r2SCAN+D4 gives Ba2AuN [R3m] a volume per atom of 27.8 Å³/atom.